| formula | symmetry | case | method | remark | result | measured |
|---|---|---|---|---|---|---|
| In4N2PSb | P3m1 | - | DFT (r2SCAN) | doubtful: the k-mesh, or the interpolation on it, may be too coarse | lattice parameter c 13.23 angstrom; longest In–neighbour distance in the first coordination sphere 2.717 angstrom | - |
| Hf2S | P63/mmc | -2.4% biaxial strain in the (10-10) plane | DFT (r2SCAN) | - | lattice parameter c 11.46 angstrom; crystal density 11.40 g cm⁻³; mean nearest-neighbour distance 2.592 angstrom; shortest Hf–neighbor distance in the first coordination shell 2.592 angstrom; longest Hf–neighbour distance in the first coordination sphere 2.608 angstrom; out-of-plane strain ε_⊥ for the (10-10) orientation 2.316 % | unstrained Hf2S (P63/mmc): density 11 g/cm³ (x-ray); unstrained Hf2S (hexagonal, P63/mmc): a = 3.374, c = 11.788 Å |
| Cs2PoBrCl5 | I4mm | (100)-plane biaxial strain: +1% | DFT (r2SCAN) | - | lattice parameter c 10.80 angstrom; crystal density 3.856 g cm⁻³; mean nearest-neighbour distance 2.893 angstrom; shortest Cl–neighbor distance in the first coordination shell 2.615 angstrom; longest Cl–neighbour distance in the first coordination sphere 2.619 angstrom; out-of-plane strain ε_⊥ for the (100) orientation -0.601 % | - |
| Sc3CoAl3Ge2 | P-62m | (10-10)-plane biaxial strain: +1% | DFT (r2SCAN) | - | lattice parameter c 4.007 angstrom; crystal density 4.552 g cm⁻³; mean nearest-neighbour distance 2.589 angstrom; shortest Al–neighbor distance in the first coordination shell 2.523 angstrom; longest Al–neighbour distance in the first coordination sphere 2.672 angstrom; out-of-plane strain ε_⊥ for the (10-10) orientation -0.528 % | - |